Computed values

Formula, Space group, System, Theory, Remark, Result
a Si dangling bond (backed by three O) near the interface of SiO2 on Si0.5Ge0.5(001) strained to Si, -, "3.6 Å into the amorphous SiO2 from interface 2, total charge 0, reaction: Si-H + HCl → Si-Cl + H2", r²SCAN+rVV10, one path at one site in one model; the products have a lower arrangement; not checked against measurements, reverse barrier 2.08 eV; EFS − EIS -0.51 eV
amorphous oxide with a metal composition of In:Ga:Zn = 3:2:1, -, "O atom (bonded to 1 In and 3 Ga; 2.42 Å from the defect) at interstitial H (charge -1; as H on metal; nearest metals In at 1.8 Å, Ga at 2.0 Å, Zn at 2.0 Å, Ga at 2.8 Å and Ga at 3.1 Å)", HSE06 on r²SCAN geometries, such values missed their lab check; a learned potential made the glass; usually not the lowest form at this charge, ¹⁷O quadrupolar coupling constant C_Q 5.06 MHz
theta-aluminium oxide, -, "Al-site Mg, charge 0, spin 1/2, on the Al site with 6 O at a mean 1.93 Å, about C1 symmetry, nucleus: Al with 6 O at 1.87 to 1.96 Å, 1.96 Å from the atom with the most spin", PBEsol on HSE06 geometries, "HSE06, which gave the structure, may spread the hole too far", ²⁷Al nuclear quadrupole coupling constant (NQCC) 2.89 MHz; ∫(ρ↑ − ρ↓) dV over the atom's Voronoi cell -0.004 electrons
monoclinic hafnium dioxide, -, "Hf-site Zr neighboring O-site F, lowest-energy configuration for each charge state", DFT (r2SCAN), not checked against measurements, "min eig(Pij), elastic dipole tensor, q = +1, EF − E_VBM = 0 (positive for expansion) -2.0 eV; P2 (principal elastic dipole components ordered P1 ≤ P2 ≤ P3, positive = expansive), q = +1, EF = E_VBM 2.1 eV; maximum principal elastic dipole, charge +1, EF − E_VBM = 0 (positive for expansion) 4.1 eV"
low quartz (silicon dioxide), -, "Cu interstitial neighboring O-site C, charge +2, spin 1/2, about C1 symmetry, nucleus: Cu with 2 O at 1.86 to 1.89 Å and 1 C at 2.11 Å, part of the defect, 2.11 Å from the atom with the most spin", r²SCAN on HSE06 geometries, "transition-metal guests' couplings missed their lab check; may be spin-contaminated; much of the isotropic part may be the PAW potential's error; the orbital term is left out, and may be large", copper-63 isotropic hyperfine parameter 85.1 MHz
the aqueous cleavage of the Si-Si bond of SiH3-SiH3 (a cluster model of silicon) by F⁻, -, "2 further explicit waters, etchant at 1 mol/L, associative path", r²SCAN-D4/SMD//B3LYP-D4, "this method missed its lab check; no saddle was found, so a constrained structure stands in for it; in ωB97M-V/SMD it lies below a neighboring minimum, so is no barrier from that side", free energy of the second transition state (Si–Si bond breaking) with respect to the isolated reactants at 25 °C 71.6 kJ/mol
"Mo(NH₂)(CO)₅_ads → Mo(NH₂)(CO)₄_ads + CO_ads on Mo₂N(001) (β phase, Mo/N surface termination)", -, -, harmonic transition-state theory on optB88-vdW//rev-vdW-DF2, "the same calculation in rev-vdW-DF2 missed its lab check on barriers; a ligand is bound by another atom than usual; only an estimate, as no saddle converged", "log10 kb (s⁻¹ per site, unit coverages) at 300 °C -2.8"
amorphous In-Zn oxide (In:Zn = 1:5), -, "O atom (neighbours Zn at 1.84 Å (which has 4 O), Zn at 1.96 Å (4 O), Zn at 2.00 Å (5 O), In at 2.54 Å (5 O)), defect-free, quenched sample 2, 1 eV broadening, energy scale calibrated to ZnO's measured peak", LAK with a full core hole on r²SCAN geometries, such values missed their lab check; a learned potential made the glass, "onset energy of the oxygen K-edge NEXAFS spectrum at the 0.25 Mb level 531.48 eV; O K-edge XAS intensity-weighted average energy (IWAE, 528–548 eV) 538.57 eV; position of the 1st of 4 absorption peaks at the O K edge 532.9 eV; O K-edge NEXAFS peak energy (2nd peak out of 4) 536.6 eV; E_peak (O K-edge absorption, peak 3 of 4) 541.5 eV; O K-edge XAS peak position (4th of 4 peaks) 546.8 eV"
wurtzite zinc(II) oxide, -, "O-site N neighboring Zn-site Ag, charge 0, C1 symmetry, atom: the defect's N, with 3 Zn and 1 Ag as neighbours", DFT (r2SCAN), -, "largest principal self-force constant with all other atoms frozen 15.0 eV/Å²; on-site IFC (intermediate axis, other atoms fixed) 10.7 eV/Å²; on-site force constant along the softest direction (all other atoms fixed) 9.62 eV/Å²"
2H-aluminum nitride, -, "Al-site Zr neighboring N-site O, charge -2, atom: O with 3 Al at 1.79 to 1.98 Å, 1 Zr at 2.10 Å and 1 N at 2.30 Å, part of the defect", DFT (r2SCAN), -, O Bader charge q (ground state) -1.69 e
homogeneous gas reaction in which SiHCl₃ and SiF₄ swap ligands to yield SiCl₃F and SiHF₃, -, -, transition-state theory with Eckart tunneling on PW6B95-D3(BJ)//ωB97X-D3(BJ), not checked against measurements, base-10 logarithm of the limiting high-pressure rate constant k∞ in cm³ molecule⁻¹ s⁻¹ at 100 °C -39.8; base-10 logarithm of the limiting high-pressure rate constant k∞ in cm³ molecule⁻¹ s⁻¹ at 200 °C -34.4; base-10 logarithm of the limiting high-pressure rate constant k∞ in cm³ molecule⁻¹ s⁻¹ at 300 °C -30.8; base-10 logarithm of the limiting high-pressure rate constant k∞ in cm³ molecule⁻¹ s⁻¹ at 400 °C -28.3
rutile TiO2, P42/mnm, "Al on Ti's site next to Mg on Ti's site, charge 0, spin 1/2, about C1 symmetry, nucleus: O with 1 O at 1.33 Å, 1 Al at 1.94 Å, 1 Mg at 2.29 Å and 1 Ti at 2.63 Å, 1.33 Å from the atom with the most spin", hybrid DFT (HSE06), "a lower, rearranged state exists", ¹⁷O A_iso -40.4 MHz; anisotropic part b of the ¹⁷O hyperfine interaction (A∥ = a_iso + 2b) -78.0 MHz; ∫(ρ↑ − ρ↓) dV over the atom's Voronoi cell 0.431 electrons; s-projected spin magnetization within the atom's PAW sphere 0.008 electrons; p-orbital spin population in the atom's PAW sphere 0.362 electrons
Si–O bond cleavage in SiF₃-OSiH₃ (a cluster model of SiO₂) by F⁻ in aqueous solution, -, "1 extra explicit H2O, 1 M etchant, associative mechanism", DLPNO-CCSD(T)/CBS//B3LYP-D4 plus ωB97M-V/SMD solvation, this method missed its lab check; the change with temperature is unreliable; with so few waters the barrier may be far off, log10 of the reaction rate per bond in 1/s from the Eyring equation at 80 °C with 1 M etchant 0.1
N replacing O near the interface between an Al₂O₃ overlayer and Al₀.₂₅Ga₀.₇₅N(0001), -, "a-Al₂O₃/Al₀.₂₅Ga₀.₇₅N(0001) Ga-face, interface 1, 4.7 Å into the a-Al₂O₃, site bonded to 3 Al", HISS, one site in one model; shallow levels aren't counted; includes a wider rearrangement of the stack, stable charge state at the VBM of Al₀.₂₅Ga₀.₇₅N 2 e; equilibrium charge state with EF at the conduction band edge of Al₀.₂₅Ga₀.₇₅N -1 e
"zinc-blende ZnS(110) slab bearing two intact H₂S, one SH and one H for every three surface Zn atoms", -, "band of the free S-H stretch of hydrogen-bonded SH2 bonded to Zn (one mode per cell) at the reacting site before the step S-H* + HfCl4 → S-HfCl3* + HCl, in-plane cell area of 1.2 nm²", r²SCAN+rVV10, rough for a hydrogen-bonded group, Morse estimate of the anharmonic vibrational wave number 2537 cm⁻¹
antiferrodistortive strontium titanium oxide, -, "Ti-site vanadium, charge -1, spin 1, about C1 symmetry, nucleus: O with 1 Ti at 1.92 Å, 1 V at 1.97 Å and 3 Sr at 2.66 to 2.84 Å, 1.97 Å from the atom with the most spin", DD-PBE0 on HSE06 geometries, some of the distortion may be the host's own, ¹⁷O A_iso 3.35 MHz; anisotropic part b of the ¹⁷O hyperfine interaction (A∥ = a_iso + 2b) -1.35 MHz; nuclear quadrupole coupling constant of ¹⁷O -1.28 MHz; ∫(ρ↑ − ρ↓) dV over the atom's Voronoi cell 0.007 electrons
cubic yttrium(III) oxide, -, "H interstitial neighboring Y-site Al, charge +2, spin 1/2, on the Y site with 6 O at a mean 2.28 Å, about C1 symmetry, nucleus: O with 4 Y at 2.23 to 2.38 Å, 2.75 Å from the atom with the most spin", hybrid DFT (HSE06), -, ¹⁷O HFC principal value Aii (lowest in magnitude) -1.65 MHz; ¹⁷O HFC principal value Aii (second largest in magnitude) -1.83 MHz; ¹⁷O A-tensor eigenvalue of largest magnitude -39.7 MHz; core spin-polarisation contribution to A_iso(¹⁷O) 10.7 MHz
single V atom on freestanding 1H-MoS₂ monolayer with two adjacent S column vacancies (four S atoms missing), -, -, rev-vdW-DF2 on r²SCAN+rVV10 geometries, "the same calculation in r2SCAN+rVV10 missed its lab check; at its deepest site the atom has taken the place of one S, which it pushed off", "binding energy at the most stable site, relative to the free atom (positive = bound) 5.10 eV; energy relative to an adatom on the pristine sheet at its deepest site -2.44 eV"
Si(100)-(2×1) surface made up of H–Si–Si–NH₂ dimers with all NH₂ groups on one side of the row, -, "band of the torsion of CH3 bonded to C (mixed with the motion of the slab's own bonds; one mode per cell) at the reacting site after the step N-H* + Hf(NEtMe)4 → N-Hf(NEtMe)3* + HNEtMe, in-plane cell area of 1.2 nm²", DFT (PBEsol), "the product may have lower forms; less sure, as it couples to atoms that were held", vibrational frequency in the harmonic approximation 292 cm⁻¹
monoclinic gallia, -, "Ga-site Ge neighboring Ga-site Fe, charge 0, spin 2, on the Ga site with 4 O at a mean 1.84 Å and the Ga site with 6 O at a mean 2.00 Å, about C1 symmetry, nucleus: Ga with 4 O at 1.81 to 1.86 Å, 3.36 Å from the atom with the most spin", hybrid DFT (HSE06), -, ⁶⁹Ga quadrupolar coupling constant CQ 18.2 MHz; electric field gradient asymmetry parameter 0.09; ∫(ρ↑ − ρ↓) dV over the atom's Voronoi cell 0.005 electrons; s-projected spin magnetization within the atom's PAW sphere 0.002 electrons; p-orbital spin population in the atom's PAW sphere 0.003 electrons; d-projected spin magnetization within the atom's PAW sphere 0.001 electrons
"initially pristine NbN (100), with 5.2 N per nm² replaced by O", -, "removal of one surface atom as NbO2(g), surface area of 0.78 nm² per cell", RPBE//r²SCAN+rVV10, not checked against measurements; an upper bound; the slab may be too thin, "lowest-energy removal cost among the sites examined, any ligands taken off the surface 4.96 eV"
amorphous In-Ga-Zn oxide (In:Ga:Zn = 3:1:1), -, "O atom (neighbours Ga at 1.85 Å (which has 4 O), Ga at 1.87 Å (4 O), In at 2.12 Å (5 O); 2.42 Å from the defect) at an O vacancy (charge +2; the missing O was bonded to 2 In and 1 Ga; nearest metals Ga at 2.1 Å, In at 2.2 Å, In at 2.3 Å, In at 3.2 Å and Zn at 3.3 Å), 1 eV broadening, energy scale calibrated to ZnO's measured peak", r²SCAN with half a core hole, such values missed their lab check; a learned potential made the glass; includes a lasting rearrangement of the glass, "onset energy of the oxygen K-edge NEXAFS spectrum at the 0.25 Mb level 532.38 eV; O K-edge XAS intensity-weighted average energy (IWAE, 528–548 eV) 538.92 eV; E_peak of the O K-edge absorption (single peak) 536.9 eV"
near-interface V_S–F defect in an a-HfO₂/ML MoS₂ stack, -, "1.5 Å inside the MoS₂ monolayer, measured from interface 1", HISS, one site in one model; the same calculation in HSE06 missed its lab check, "Fermi level at the +1/0 charge-state crossover, relative to the monolayer MoS₂ VBM 1.17 eV; Fermi level at the 0/-1 charge-state crossover, relative to the monolayer MoS₂ VBM 2.13 eV"
a-Nb₂O₅, -, "reaction Nb-O + NH3 → Nb-NH2 + H-O of one molecule with one Nb-O bond, for one representative 2.01 Å Nb–O bond, attacked Nb coordinated by 5 O, leaving O by 3 Nb, at 105° and 124° to the breaking bond", r²SCAN+rVV10, "a learned potential made the glass; other bonds change too; rough, as the saddle's unstable mode wasn't resolved", "zero-point energy (ZPE) contribution to the transition state energy, referenced to the isolated molecule and the empty glass 0.14 eV"
"SiH₃CH₃* → CH₃* + SiH₃* on F-precovered, Si-terminated NbSi₂(101̄2) (16.3 F/nm²)", -, in-plane cell area 1.53 nm², harmonic transition-state theory on r²SCAN+rVV10//rev-vdW-DF2, "the same calculation in rev-vdW-DF2 missed its lab check on clean surfaces' barriers; the layer has a lower arrangement that the search missed; the surface itself rearranges; the layer rearranges into a higher form than its reference, and a lower one may exist; may include a further rebuilding of the surface; a lower path, on which other bonds change too, may exist", "log₁₀ of the reaction probability per gas-surface collision at 300 °C, without blocking by the layer -45.3"
amorphous In-Ga oxide (In:Ga = 1:2), -, "O atom (bonded to 1 In and 2 Ga; 2.83 Å from the defect) at an O vacancy holding two H (charge 0; as two H on metals; the missing O was bonded to 2 Ga; nearest metals Ga at 1.7 Å, Ga at 1.9 Å, Ga at 2.6 Å, In at 3.4 Å and In at 3.5 Å)", DFT (r2SCAN), such values missed their lab check; a learned potential made the glass; includes a lasting rearrangement of the glass, ¹⁷O quadrupolar coupling constant C_Q 4.98 MHz; quadrupolar asymmetry parameter ηQ 0.53
amorphous Ga-Zn-O with Ga:Zn = 2:1, -, "Zn atom (bonded to 4 O; 3.57 Å from the defect) at an O vacancy (charge 0; the missing O was bonded to 2 Ga and 1 Zn; nearest metals Ga at 1.4 Å, Ga at 1.5 Å, Zn at 2.1 Å, Zn at 3.1 Å and Ga at 3.1 Å)", LAK on r²SCAN geometries, such values missed their lab check; a learned potential made the glass, nuclear quadrupole coupling constant C_Q of ⁶⁷Zn -22.9 MHz
the intermediate in the aqueous cleavage of the Si-Cl bond of Si(SiH3)3-Cl (a cluster model of silicon after a halogen's etch) by HF2⁻, -, "2 further explicit waters, etchant at 1 mol/L, associative path; at this point: adduct", B3LYP-D4/C-PCM, -, Si-Cl bond distance (bond to the leaving group) 2.716 Å; internuclear separation R(Si–F) of the new bond 1.728 Å; ∠(new ligand–central atom–leaving group) 180 deg
reaction (Cp)* → CHCHCHCHCH* on Al-terminated NiAl(100), -, -, rev-vdW-DF2, -, "C···C distance in the TS, breaking bond 2.47 Å; abs(ν_imag) at the TS, rigid slab 424 cm⁻¹; net Bader charge of the adsorbate at the transition state -2.27 e; zero-point vibrational energy correction to the forward reaction barrier -0.09 eV"
R-type 2L-WS₂ in a sliding-induced stacking transition from AbA BcB to AbA CaC, -, "in-plane lattice strained -4% along both axes, site letters run upward, cations lowercase and anions uppercase", optB86b-vdW, not checked against measurements; this method probably binds layers somewhat too strongly, layer-layer binding energy 25.60 meV/Å^2; sliding energy barrier 12.20 meV per unit cell; lateral sliding barrier divided by the in-plane cell area 1.523 meV/Å^2
gas-phase dissociative electron attachment e⁻ + SbCl2(OtBu) → SbCl2 + OtBu⁻, -, -, B2GP-PLYP-D3(BJ)//ωB97X-D3(BJ), not checked against measurements, thermodynamic threshold energy at 0 K 1.39 eV
the gas-phase ligand exchange MoHCp(CO)3 + Al(CH3)3 → MoH(CH3)(CO)3 + Al(CH3)2Cp, -, -, collision-limit rate theory on ωB97M-V//ωB97X-D3(BJ), "not checked against measurements; no saddle was found, and the real rate may be far lower", "base-10 logarithm of an upper bound on the probability of reaction per collision (100 °C, high-pressure limit) -34.5; base-10 logarithm of an upper bound on the probability of reaction per collision (200 °C, high-pressure limit) -26.8; base-10 logarithm of an upper bound on the probability of reaction per collision (300 °C, high-pressure limit) -21.8; base-10 logarithm of an upper bound on the probability of reaction per collision (400 °C, high-pressure limit) -18.3"